With DFT (r2SCAN), we obtain for alpha-NaHg a volumetric mass density of 7.41 g/cc, a decomposition energy (negative if stable) of -22 meV/atom, an energy of cohesion of 1.04 eV/atom and an electronic DOS g(EF) of 0.36 per eV per atom.

With r2SCAN+U, we obtain for cubic CeMn3Ru4O12 (space group Im-3, No. 204) a volumetric mass density of 6.95 g/cc, a decomposition energy (negative if stable) of 58 meV/atom and an electronic DOS g(EF) of 0.39 per eV per atom.